{"formula": "SiH₃N(CH₃)₂* → N(CH₃)₂* + SiH₃* on Si-terminated NbSi₂(10-12)", "xc": "harmonic transition-state theory on optB88-vdW//rev-vdW-DF2", "remark": "the same calculation in rev-vdW-DF2 missed its lab check on barriers; the saddle has no imaginary mode on a rigid slab; it probably has a faster way to split", "log10(k1/s⁻¹), forward step, T = 200 °C": 10.1, "log10(k1/s⁻¹), forward step, T = 300 °C": 10.7, "log10(k1/s⁻¹), forward step, T = 400 °C": 11.0, "log10 of the backward rate constant in site⁻¹ s⁻¹ at 300 °C and unit coverages": 6.8, "base-10 logarithm of the reactive sticking coefficient at 300 °C": 0.0}
{"formula": "CH₂CCH(a) → CH₂CC(a) + H(a) on the Ir(211) facet", "xc": "harmonic transition-state theory on optB88-vdW//rev-vdW-DF2", "remark": "the same calculation in rev-vdW-DF2 missed its lab check on barriers", "log10(k1/s⁻¹), forward step, T = 200 °C": 8.9, "log10(k1/s⁻¹), forward step, T = 300 °C": 9.7, "log10(k1/s⁻¹), forward step, T = 400 °C": 10.3, "log10 of the backward rate constant in site⁻¹ s⁻¹ at 300 °C and unit coverages": 5.4}